Calculated properties

crystal, symmetry, case, experimental value, functional, result
tetragonal ordered Sc0.25In0.25Al0.5N, "I-4, #82", -, -, DFT-PBEsol, a-axis lattice constant 4.687 Å; c-axis lattice parameter 9.074 Å; theoretical density 4.494 g cm⁻³; average nearest-neighbor distance 1.958 Å; d_min(In–first shell) 2.161 Å; maximum first-shell In–neighbour separation r_max 2.161 Å
tetragonal PbBi2Te4, "I-4m2, #119", at 1.5 GPa, "PbBi2Te4 (trigonal, R-3m) at ambient pressure: density = 7.93 g/cm³ (X-ray density)", DFT-PBE, a-axis lattice constant 6.313 Å; c-axis lattice parameter 12.55 Å; theoretical density 7.537 g cm⁻³; average nearest-neighbor distance 3.126 Å; d_min(Te–first shell) 3.084 Å; maximum first-shell Te–neighbour separation r_max 3.194 Å
hexagonal Laves phase HfAl2, -, -0.8% biaxial strain in the (0001) plane, "unstrained HfAl2 (MgZn2 type (C14), P63/mmc): a = 5.244 Å; unstrained HfAl2 (P63/mmc): density = 7.532 g/cm³ (X-ray)", DFT-PBEsol, a-axis lattice constant 5.167 Å; c-axis lattice parameter 8.678 Å; theoretical density 7.695 g cm⁻³; average nearest-neighbor distance 2.717 Å; d_min(Al–first shell) 2.526 Å; maximum first-shell Al–neighbour separation r_max 2.652 Å
Pb2ZrTiO6, Pmm2, -, -, DFT-PBEsol, a-axis lattice constant 4.007 Å; lattice parameter b 7.933 Å; c-axis lattice parameter 4.273 Å; theoretical density 7.940 g cm⁻³; average nearest-neighbor distance 2.032 Å